{"compound": "RhPt2Zn", "space_group": "Cmmm", "system": "-4.5% biaxial strain in the (001) plane", "method": "PBEsol", "average Fermi velocity [10⁵ m/s]": 4.627, "strain energy [meV atom⁻¹]": 79.64, "mean in-plane stress (negative in compression) [GPa]": -18.55}
{"compound": "AuInPd2", "space_group": "P4/mmm", "method": "vdW-DF2", "remark": "doubtful", "average Fermi velocity [10⁵ m/s]": 7.536}
{"compound": "cubic Ba2SrNa", "space_group": "F-43m, No. 216", "method": "HISS+SOC", "remark": "doubtful", "average Fermi velocity [10⁵ m/s]": 3.321}
{"compound": "trigonal InSnSb", "space_group": "P3m1, No. 156", "system": "[0001] axis strained uniaxially by -1.5%", "method": "rev-vdW-DF2", "remark": "doubtful", "average Fermi velocity [10⁵ m/s]": 7.894}
{"compound": "tetragonal AgPd", "space_group": "I4_1/amd, No. 141", "method": "LDA (VWN)", "remark": "doubtful", "average Fermi velocity [10⁵ m/s]": 4.471}
{"compound": "orthorhombic W2RuNi", "space_group": "Pmm2, No. 25", "system": "+2% [001] uniaxial strain, lateral dimensions fixed", "method": "HSE06", "average Fermi velocity [10⁵ m/s]": 4.234, "strain energy [meV atom⁻¹]": 8.318, "uniaxial stress (tension positive) [GPa]": 9.356}
{"compound": "L10 AuCu", "system": "[001] axis strained uniaxially by -0.8%", "method": "PBEsol", "remark": "doubtful", "average Fermi velocity [10⁵ m/s]": 9.421}
{"compound": "alpha-ditantalum carbide", "space_group": "P-3m1, No. 164", "system": "shear strain of +1.2% between the [11-20] and [1-100] directions", "method": "OFR2", "remark": "doubtful", "average Fermi velocity [10⁵ m/s]": 4.202}
{"compound": "tetragonal Sc2IrSn", "space_group": "P4/mmm, No. 123", "method": "LDA", "remark": "doubtful", "average Fermi velocity [10⁵ m/s]": 3.690}
{"compound": "NbRhAl2", "space_group": "P4/mmm", "method": "revTPSS", "remark": "doubtful", "average Fermi velocity [10⁵ m/s]": 4.880}
{"compound": "cubic Hf2PdIr", "space_group": "Fm-3m, No. 225", "system": "lattice parameters set to Hf2MnIr values", "method": "HSE06", "remark": "doubtful", "average Fermi velocity [10⁵ m/s]": 5.888}
{"compound": "tetragonal CuZn2Ga", "space_group": "P4/mmm, No. 123", "method": "PBEsol", "remark": "doubtful", "average Fermi velocity [10⁵ m/s]": 9.421}
{"compound": "tetragonal In2SnPb", "space_group": "I-4m2, No. 119", "system": "[010] axis strained uniaxially by -2%", "method": "PBEsol+D3(BJ)", "remark": "doubtful", "average Fermi velocity [10⁵ m/s]": 9.699}
{"compound": "ZrS", "space_group": "P4/nmm", "system": "-0.8% biaxial strain in the (110) plane", "method": "PBEsol", "remark": "doubtful", "average Fermi velocity [10⁵ m/s]": 5.186}
{"compound": "rhombohedral BaSrAgZn", "space_group": "R3m, No. 160", "method": "LDA", "remark": "doubtful", "average Fermi velocity [10⁵ m/s]": 4.416}
{"compound": "tetragonal TaZnSi2", "space_group": "P4/mmm, No. 123", "system": "lattice parameters set to TaZnAl2 values", "method": "MS1", "remark": "doubtful", "average Fermi velocity [10⁵ m/s]": 5.422}
{"compound": "cubic MgLaAuGa", "space_group": "F-43m, No. 216", "method": "SCAN", "average Fermi velocity [10⁵ m/s]": 7.399}
{"compound": "tetragonal ordered Hf0.5Ti0.5Ru", "space_group": "P4/mmm, No. 123", "method": "rSCAN", "remark": "doubtful", "average Fermi velocity [10⁵ m/s]": 6.966}
{"compound": "tetragonal Y2IrIn", "space_group": "P4/mmm, No. 123", "method": "r2SCAN", "remark": "doubtful", "average Fermi velocity [10⁵ m/s]": 3.825}
{"compound": "hexagonal CaRhP", "space_group": "P-6m2, No. 187", "method": "HSE06", "average Fermi velocity [10⁵ m/s]": 5.482}
{"compound": "Pt2MgGa", "space_group": "P4/mmm", "method": "PBEsol", "remark": "doubtful", "average Fermi velocity [10⁵ m/s]": 7.887}
{"compound": "BaCa", "space_group": "P-3m1", "method": "HSE06", "remark": "doubtful", "average Fermi velocity [10⁵ m/s]": 2.978}
{"compound": "AuInSb2", "space_group": "P4mm", "method": "r2SCAN+D3(BJ)-ATM", "remark": "doubtful", "average Fermi velocity [10⁵ m/s]": 9.278}
{"compound": "tetragonal Ca2AgIn", "space_group": "P4/mmm, No. 123", "method": "r2SCAN", "remark": "doubtful", "average Fermi velocity [10⁵ m/s]": 5.924}